First-principles data

A neutral missing La atom (v_{La}) in Ge2 La1 Mn2 [I4/mmm] (25-atom host supercell, chemical potentials taken from the elemental phases) was studied in PBE, where its defect formation enthalpy ΔHf equals 3.88 eV.
Within PBE, the (11-20) surface of AuCrS2 [R-3m] (5.3 Å film) is found to have a nearest-neighbor distance averaged over all atoms of 2.309 angstrom, a slab thickness between the outermost nuclei of 3.548 angstrom and a smallest interatomic separation of 2.276 angstrom.